Calculated properties

* CrFe6Ge [P4/mmm], (101) surface, ending in half a plane of CrGe over 2 Fe: DFT (r2SCAN) magnetic moment within the atomic spheres of the uppermost Cr atoms 3.64 μB, magnetic moment within the atomic spheres of the uppermost Fe atoms 3.02 μB
* FeCo3Ga2 [P4/mmm], (100) face, half a layer of FeGa2 termination above 3 Co: DFT (r2SCAN) magnetic moment within the atomic spheres of the uppermost Fe atoms 3.11 μB
* ThCr2Ge2 [I4/mmm], (001) face, half a layer of Th termination above Ge: DFT (r2SCAN) magnetic moment within the atomic spheres of the uppermost Cr atoms 3.18 μB
* Bi2InCrO6 [P21/c], (001) surface, ending in BiO over O: r2SCAN+U magnetic moment within the atomic spheres of the uppermost Cr atoms 2.39 μB
* SrV4O8 [C2/m], (001) face, half a layer of Sr termination above 4 O: DFT (r2SCAN) magnetic moment within the atomic spheres of the uppermost V atoms 1.09 μB
* MnZr(BO3)2 [R-3], (01-12) face, half a layer of O termination above half a layer of B2O2, half a layer of O and MnZr: r2SCAN+U magnetic moment within the atomic spheres of the uppermost Mn atoms 4.23 μB
* rutile-type nickel(II) fluoride, (110) face, F termination above Ni2F2: r2SCAN+U magnetic moment within the atomic spheres of the uppermost Ni atoms 1.73 μB
* BaFe2(SeO3)4 [P2/c], (10-2) face, half a layer of Fe termination above Se: r2SCAN+U magnetic moment within the atomic spheres of the uppermost Fe atoms 3.81 μB
* MgFe2O4 [Fd-3m], (110) surface, ending in half a plane of O over half a plane of Fe, half a plane of O and MgFeO2: r2SCAN+U magnetic moment within the atomic spheres of the uppermost Fe atoms 3.57 μB
* cryolite-type sodium hexafluorovanadate(III), (10-1) face, F termination above F: r2SCAN+U magnetic moment within the atomic spheres of the uppermost V atoms 1.48 μB
* CeNiGe2 [Cmcm], (001) face, CeNiGe2 termination above CeNiGe2: DFT (r2SCAN) magnetic moment within the atomic spheres of the uppermost Ce atoms 0.98 μB
* UAsP [P4/nmm], (101) face, P termination above As: DFT (r2SCAN) magnetic moment within the atomic spheres of the uppermost U atoms 2.02 μB
* C14H20CoCuN4O12 [P-1], (-111) face, H termination above H and O: r2SCAN+rVV10 magnetic moment within the atomic spheres of the uppermost Cu atoms 0.63 μB, magnetic moment within the atomic spheres of the uppermost Co atoms 2.59 μB
* FeCrF5 [P-1], (1-13) face, F termination above FeCrF3: r2SCAN+U magnetic moment within the atomic spheres of the uppermost Fe atoms 3.42 μB, magnetic moment within the atomic spheres of the uppermost Cr atoms 2.33 μB
* Ca2CrTaO6 [P21/c], (10-1) face, 2 O termination above O: r2SCAN+U magnetic moment within the atomic spheres of the uppermost Cr atoms 2.23 μB
* TmFe2O4 [R-3m], (10-14) face, O termination above FeO: DFT (r2SCAN) (remark: 4f moments left out) magnetic moment within the atomic spheres of the uppermost Fe atoms 3.65 μB
* Lu5Ru2O12 [C2/m], (001) face, half a layer of Ru termination above 2 O: DFT (r2SCAN) magnetic moment within the atomic spheres of the uppermost Ru atoms 0.89 μB
* Sr3Fe2O5 [Immm], (001) surface, ending in O over Sr: r2SCAN+U magnetic moment within the atomic spheres of the uppermost Fe atoms 3.36 μB
* Nb3MoO8 [Cm], (010) face, Nb3MoO8 termination above Nb3MoO8: DFT (r2SCAN) magnetic moment within the atomic spheres of the uppermost Mo atoms 1.51 μB
* NiAs-type VP [P63/mmc], (10-11) surface, ending in half a plane of V over P: DFT (r2SCAN) magnetic moment within the atomic spheres of the uppermost V atoms 1.67 μB
* MgVO3 [Cmcm], (101) face, MgVO3 termination above MgVO3: DFT (r2SCAN) magnetic moment within the atomic spheres of the uppermost V atoms 0.66 μB
* FeCoAl [P3m1], (11-20) face, FeCoAl termination above FeCoAl: DFT (r2SCAN) magnetic moment within the atomic spheres of the uppermost Fe atoms 2.88 μB, magnetic moment within the atomic spheres of the uppermost Co atoms 1.50 μB
* In2CrTiF8 [P-1], (-111) face, F termination above F and F: r2SCAN+U+rVV10 magnetic moment within the atomic spheres of the uppermost Cr atoms 3.04 μB, magnetic moment within the atomic spheres of the uppermost Ti atoms 0.02 μB
* YRuO4 [P21/c], (10-1) face, 2 O termination above O: DFT (r2SCAN) magnetic moment within the atomic spheres of the uppermost Ru atoms 0.24 μB
* chromium phosphide [Pnma], (001) face, P termination above Cr: DFT (r2SCAN) magnetic moment within the atomic spheres of the uppermost Cr atoms 2.46 μB
* Co2SiO4 [Pnma], (100) surface, ending in Co over 2 O: r2SCAN+U magnetic moment within the atomic spheres of the uppermost Co atoms 2.40 μB
* Gd2Zn(SO4)2(TeO3)2 [P-1], (001) face, half a layer of Zn termination above O: DFT (r2SCAN) magnetic moment within the atomic spheres of the uppermost Gd atoms 6.84 μB
* AgFeV2O7 [P-1], (001) surface, ending in O over Ag: r2SCAN+U magnetic moment within the atomic spheres of the uppermost Fe atoms 3.92 μB
* Ta4MoFe [P4/mmm], (100) surface, ending in half a plane of Ta2Mo over Ta2Fe: DFT (r2SCAN) magnetic moment within the atomic spheres of the uppermost Fe atoms 1.55 μB
* Ba3MnSb2O9 [C2/c], (001) face, half a layer of Mn termination above O: r2SCAN+U magnetic moment within the atomic spheres of the uppermost Mn atoms 3.81 μB
* ScMoO4 [Pbcn], (011) face, O termination above O and 2 O: r2SCAN+U magnetic moment within the atomic spheres of the uppermost Mo atoms 0.43 μB
* FePd7 [I4/mmm], (101) face, half a layer of Fe termination above Pd: DFT (r2SCAN) magnetic moment within the atomic spheres of the uppermost Fe atoms 3.54 μB, magnetic moment within the atomic spheres of the uppermost Pd atoms 0.28 μB